Simulation summary

trigonal PbSe₂ (P3̄m1, #164) by r2SCAN, with independent particles -> film's extinction coefficient k at 365 nm 1.95, film's refractive index n at 365 nm 1.70
Mg2GaSbN4 (Pc) by HSE06 hybrid DFT -> calculated band gap 2.9 eV
tetragonal AgCuHgGeTe₄ (I4̄, #82) by r2SCAN+rVV10 -> bulk modulus 51 GPa
tetragonal Zn₂SeS (P4̄m2, #115) by r2SCAN meta-GGA -> lattice thermal conductivity in its best direction at 300 K by the Boltzmann equation in r2SCAN 19.87 W/(m K)